DFT results

Crystal  Symmetry  Theory  ΔH_f [eV per atom]
ErCrO₄  I4₁/amd, no. 141  r2SCAN+U  -2.82